adsorbed CO2 on Ni/Si-terminated NiSi(111) was studied in rev-vdW-DF2 (remark: this method missed its lab check), where its E_ads (negative if bound) equals -0.89 eV and its formation energy taking H2O(g), CH4(g) and H2(g) as reference states equals 1.09 eV.

MgCp2 adsorbed on dried amorphous SiO2, with strained, exposed Si and 1.4 free OH per nm² (coverage 0.69 per nm², intact) was studied in r2SCAN+rVV10 (remark: this method missed its lab check; partly dissociated, with a bond stretched by over 18%; one small patch, and a learned potential made the glass; the surface is metastable, as it has a lower form; at best metastable, as a reacted form is lower in r2SCAN+rVV10), where its adsorption energy E_ads (negative = exothermic) equals -1.09 eV.

PCl3 on θ = 0.25 ML O (hcp hollows, 2×2) on Ru(0001) (adsorbed as the whole molecule, 0.99 per square nanometre) was studied in vdW-DF2 (remark: not checked against measurements; at best metastable, as a reacted form is lower in r2SCAN+rVV10), where its adsorption energy E_ads (negative = exothermic) equals -1.11 eV.

Within optB88-vdW//rev-vdW-DF2, Al(CH3CH(CH2)CH3)2(acac) adsorbed on Al-terminated RuAl(100) (acac: acetylacetonate) (remark: the same calculation in rev-vdW-DF2 missed its lab check) is found to have an E_ads (negative if bound) of -3.13 eV and a formation energy relative to Al(s), CH4(g), H2O(g) and H2(g) of 5.00 eV.

SiH3Cl adsorbed on the Mo-precovered (19.4 nm⁻²), Si-terminated (112) surface of tetragonal MoSi2 (surface cell area 1.24 nm²) was studied in RPBE//rev-vdW-DF2 (remark: the same calculation in rev-vdW-DF2 missed its lab check on clean surfaces; an adsorbed state may be short-lived; it may split as it lands), where its E_ads (negative if bound) equals -0.30 eV.

SiH2I2 adsorbed on Mo(111) was studied in rev-vdW-DF2 (remark: this method missed its lab check; some starts fell apart, so it may be short-lived), where its E_ads (negative if bound) equals -1.27 eV and its formation energy taking HI(g), SiH4(g) and H2(g) as reference states equals -2.61 eV.

Si(OEt)4 adsorbed on bare β-Ga2O3(010) (adsorbed as the whole molecule, 0.73 per square nanometre) was studied in r2SCAN+rVV10 (remark: not checked against measurements; the surface is metastable, as it has a lower form; a bond of the surface opens), where its adsorption energy E_ads (negative = exothermic) equals -3.67 eV.

Al(CH2CHCH2)Cl2 adsorbed on Al/Co-terminated CoAl(110) was studied in rev-vdW-DF2 (remark: this method missed its lab check; some starts fell apart, so it may be short-lived), where its E_ads (negative if bound) equals -2.99 eV and its formation energy relative to Al(s), CH4(g), HCl(g) and H2(g) equals -1.74 eV.

Within rev-vdW-DF2//r2SCAN+rVV10, clean MgO(100) with adsorbed W(CO)6 (adsorbed as the whole molecule, 0.71 per square nanometre) (remark: not checked against measurements) is found to have an adsorption energy E_ads (negative = exothermic) of -0.28 eV.

NH3 adsorbed on aminated monoclinic HfO2 (001) with surface densities of 3.8 bridging NH2 and 3.8 bridging OH per nm² (adsorbed as the whole molecule, 0.95 per square nanometre) was studied in ωB97M-V//r2SCAN+rVV10 (remark: not checked against measurements; the surface is metastable, as it has a lower form), where its adsorption energy E_ads (negative = exothermic) equals -0.97 eV.

Within r2SCAN+rVV10//rev-vdW-DF2, AlH3(N(CH3)3) adsorbed on Al/Ni-terminated NiAl(110) precovered with 1.8 (Cp) per nm² (surface cell area 1.64 nm²) (remark: the same calculation in rev-vdW-DF2 missed its lab check on clean surfaces) is found to have an E_ads (negative if bound) of -2.21 eV.

TiN(111) with a full layer of O in place of the next N layer, with adsorbed TaCl5 (adsorbed as the whole molecule, 1.08 per square nanometre) was studied in rev-vdW-DF2 (remark: not checked against measurements; an idealized termination), where its adsorption energy E_ads (negative = exothermic) equals -0.41 eV.

Within r2SCAN+rVV10//rev-vdW-DF2, SiHCl3_ads on iridium (111) (remark: the same calculation in rev-vdW-DF2 missed its lab check; some starts fell apart, so it may be short-lived) is found to have an E_ads (negative if bound) of -0.63 eV and a formation energy taking HCl(g), SiH4(g) and H2(g) as reference states of -3.17 eV.

Cl* on clean Cu(111) (coverage of 1.14 × 10¹⁴ cm⁻²) was studied in RPBE (remark: the same calculation in r2SCAN+rVV10 missed its lab check), where its adsorption energy E_ads (negative = exothermic) equals -2.93 eV and its Ead referenced to 0.5 Cl2 equals -1.64 eV.

Within optB88-vdW//rev-vdW-DF2, adsorbed H2 on Al/Rh-terminated RhAl(110) (remark: the same calculation in rev-vdW-DF2 missed its lab check) is found to have an E_ads (negative if bound) of -0.41 eV.

CH3Cl on Si-terminated NiSi2(111) was studied in RPBE//rev-vdW-DF2 (remark: the same calculation in rev-vdW-DF2 missed its lab check), where its E_ads (negative if bound) equals 0.11 eV and its formation energy taking CH4(g), HCl(g) and H2(g) as reference states equals 1.04 eV.